Computed values

With r²SCAN, we obtain for NbW$_2$ in Fd$\bar{3}$m a mean density of states in a window of roughly ±0.4 eV centred on E$_F$ of 0.935 states/eV per atom.
With PBEsol, we obtain for neutral N$_{\mathrm{i}}$ in Mn$_6$N in C2/m (28-atom cell) a mean density of states in a window of roughly ±0.4 eV centred on E$_F$ of 1.155 states/eV per atom.
Calculations on neutral Se$_{\mathrm{Te}}$ (site 2 of 2) in Pt$_2$S$_2$SeTe in Cm (36-atom cell) with r²SCAN+rVV10 (remark: doubtful: the average over energy may be far from the value at the Fermi level itself, and can even change the other way) yield a mean density of states in a window of roughly ±0.4 eV centred on E$_F$ of 0.167 states/eV per atom.
Calculations on Hf$_3$ZrN in Pm$\bar{3}$m with vdW-DF-C09 yield a mean density of states in a window of roughly ±0.4 eV centred on E$_F$ of 0.828 states/eV per atom.
With r²SCAN, we obtain for FePtCu$_2$ in P4mm a mean density of states in a window of roughly ±0.4 eV centred on E$_F$ of 0.521 states/eV per atom, a spin polarization around the Fermi energy of -42.96 % and a max. atomic spin moment m$_s$ of 3.195 μ_B.
Calculations on Ag2ZnAlTe4 in C2, #5 with HSE06 yield a mean density of states in a window of roughly ±0.4 eV centred on E$_F$ of 0.478 states/eV per atom.
Calculations on B$_{\mathrm{N}}$ (site 1 of 2) in Ti$_2$NbMo$_3$N$_6$ in R3 (1 in 24) with HSE06 yield a mean density of states in a window of roughly ±0.4 eV centred on E$_F$ of 0.249 states/eV per atom.
With PBEsol, we obtain for a neutral Ga-on-Ti antisite (14-fold site) in Ti4GaC2 in Cmcm (42-atom cell) a mean density of states in a window of roughly ±0.4 eV centred on E$_F$ of 0.520 states/eV per atom.
With r²SCAN+SOC, we obtain for Sr$_2$Au$_5$Al$_5$ in Pmmm a mean density of states in a window of roughly ±0.4 eV centred on E$_F$ of 0.361 states/eV per atom.
With r²SCAN, we obtain for neutral V$_{\mathrm{Mg}}$ in BaMg$_2$LaCo in P4/mmm (30-atom cell) a mean density of states in a window of roughly ±0.4 eV centred on E$_F$ of 0.724 states/eV per atom.
With optB88-vdW, we obtain for MoRh$_8$ in I4/mmm a mean density of states in a window of roughly ±0.4 eV centred on E$_F$ of 1.041 states/eV per atom.
With r²SCAN, we obtain for Sn substituting for Ge in TaGe in P213 (1 in 16) a mean density of states in a window of roughly ±0.4 eV centred on E$_F$ of 0.338 states/eV per atom.